First-principles data

formula & symmetry & system & theory & remark & result \\
\hline
monoclinic AgMnInTe$_{3}$ & Cm & - & r²SCAN+rVV10 & - & vibrational free energy (50 K) 18 meV/atom; vibrational free energy (100 K) 10 meV/atom; vibrational free energy (200 K) -20 meV/atom; vibrational free energy (298 K) -63 meV/atom; vibrational free energy (600 K) -237 meV/atom; vibrational free energy (1000 K) -527 meV/atom \\
trigonal BaSr$_{2}$S$_{3}$ & P$\bar{3}$m1 & - & r²SCAN+rVV10 and r²SCAN & - & strongest infrared line 175 cm-1; strongest infrared line's intensity 1114 km/mol; total infrared intensity 2137 km/mol; highest polar longitudinal frequency 281 cm-1 \\
In$_{2}$Te$_{5}$(I) & - & hole-type charge carriers & HSE06 + SOC & - & highest power factor over relaxation time (300 K) 15 ×10¹⁰ W/(m K² s); highest power factor over relaxation time (600 K) 28 ×10¹⁰ W/(m K² s); highest power factor over relaxation time (900 K) 35 ×10¹⁰ W/(m K² s) \\
monoclinic Ag$_{2}$Al$_{2}$GeO$_{6}$ & C2/m & electron transport & r²SCAN + SOC & - & Seebeck coefficient at 300 K (doping 1e+18 per cm³) -420 μV/K; Seebeck coefficient at 300 K (doping 1e+19 per cm³) -228 μV/K; Seebeck coefficient at 300 K (doping 1e+20 per cm³) -78 μV/K \\
Ag2P3O9 & P63/mcm & - & r²SCAN & - & nearest neighbours (P–O) 1.50 Å; nearest neighbours (Ag–O) 2.38 Å \\
monoclinic Ag$_{2}$Al$_{2}$SeS$_{3}$ & C2 & electron transport & HSE06 + SOC & - & Seebeck coefficient at 900 K (doping 1e+18 per cm³) -447 μV/K; Seebeck coefficient at 900 K (doping 1e+19 per cm³) -254 μV/K; Seebeck coefficient at 900 K (doping 1e+20 per cm³) -96 μV/K \\
orthorhombic SrCaZnP$_{2}$ & Cmc2$_{1}$ & - & r²SCAN & - & strongest Raman line 68 cm-1; strongest Raman line percent of area 31; strongest Raman line efficiency 1900 ×10⁻⁹ per cm per sr; total Raman efficiency 6200 ×10⁻⁹ per cm per sr; mean electronic permittivity 8.16 \\
AgMnF4 & P21/c & - & r²SCAN+U & - & rms displacement at 298 K (F, a) 0.135 Å; rms displacement at 298 K (F, b) 0.133 Å; rms displacement at 298 K (F, c) 0.132 Å \\
monoclinic GeNb$_{2}$O$_{6}$ & Cc & - & r²SCAN & - & elastic constant (C44) 82.4 GPa; elastic constant (C55) 53.5 GPa; elastic constant (C66) 57.5 GPa; elastic constant (C15) 14.0 GPa; elastic constant (C25) 8.5 GPa; elastic constant (C35) 19.3 GPa \\
orthorhombic Zn(OH)F & Pnma & - & r²SCAN & - & rms displacement along one axis at 0 K (Zn) 0.044 Å; rms displacement along one axis at 0 K (O) 0.058 Å; rms displacement along one axis at 0 K (H) 0.136 Å; rms displacement along one axis at 0 K (F) 0.064 Å \\
orthorhombic RbGd$_{2}$CuSe$_{4}$ & Cmcm & - & r²SCAN+rVV10 & - & highest phonon frequency 213 cm-1; highest longitudinal phonon frequency at gamma 212 cm-1; mean phonon frequency 121 cm-1; Debye temperature of the mean phonon frequency 232 K; widest phonon gap 0 cm-1; zero point energy 22.5 meV/atom \\
tetragonal La$_{3}$In$_{4}$Ge & I4/mcm & - & r²SCAN & - & plasma energy (a) 2.2 eV; plasma energy (c) 2.2 eV \\
orthorhombic CaNbO$_{2}$N & Pmc2$_{1}$ & hole-type charge carriers & r²SCAN + SOC & - & Seebeck coefficient at 300 K (doping 1e+18 per cm³) 620 μV/K; Seebeck coefficient at 300 K (doping 1e+19 per cm³) 422 μV/K; Seebeck coefficient at 300 K (doping 1e+20 per cm³) 231 μV/K; Seebeck coefficient at 300 K (doping 1e+21 per cm³) 73 μV/K \\
L11 PtCu & R-3m & - & r²SCAN & - & highest mode slope 3.0 cm-1/GPa; highest mode Gruneisen parameter 2.70; least Gruneisen parameter of modes from 50 cm-1 2.3; bulk modulus 217 GPa \\
rhombohedral RbIO$_{3}$ & R3m & - & r²SCAN & - & non-polar reference's energy above the crystal 290 meV/atom \\
orthorhombic LaAsTe & Pnma & electron transport & r²SCAN + SOC & The undoped crystal's own electrons and holes change the coefficient by 10 μV/K or more up to 10¹⁸ per cm³ at 300 K, up to 10¹⁹ at 600 K and up to 10²⁰ at 900 K, and the second set's often at heavier doping and lower temperature too. Those values hang on the gap, and on giving electrons and holes the same relaxation time. r2SCAN usually makes a gap too narrow. HSE06 gives these bands a gap of 0.39 eV & highest power factor over relaxation time (300 K) 5.5 ×10¹⁰ W/(m K² s); highest power factor over relaxation time (600 K) 15 ×10¹⁰ W/(m K² s); highest power factor over relaxation time (900 K) 26 ×10¹⁰ W/(m K² s) \\
rhombohedral Sr$_{3}$ScCrO$_{6}$ & R$\bar{3}$c & at 300 K & r²SCAN+U & - & lattice thermal conductivity 8.0 W/(m K); isotopically pure lattice thermal conductivity 8.0 W/(m K); lattice thermal conductivity in 100 nm grains 6.1 W/(m K); lattice thermal diffusivity 3.2 mm²/s; isochoric heat capacity 2.50 MJ/(m³ K); heat capacity weighted anharmonic linewidth percent of frequency 1.5 \\
orthorhombic Bi$_{2}$SiO$_{5}$ & Cmc2$_{1}$ & hole-type charge carriers & r²SCAN + SOC & - & highest power factor over relaxation time (300 K) 7.5 ×10¹⁰ W/(m K² s); highest power factor over relaxation time (600 K) 17 ×10¹⁰ W/(m K² s); highest power factor over relaxation time (900 K) 23 ×10¹⁰ W/(m K² s) \\
monoclinic NaYMgWO$_{6}$ & P2$_{1}$ & - & r²SCAN & without LO-TO splitting & highest zone-center phonon frequency 864 cm-1 \\
monoclinic Gd$_{2}$HfO$_{5}$ & C2/c & at 600 K & r²SCAN & - & lattice thermal conductivity (a) 1.4 W/(m K); lattice thermal conductivity (b) 1.4 W/(m K); lattice thermal conductivity (c) 1.2 W/(m K) \\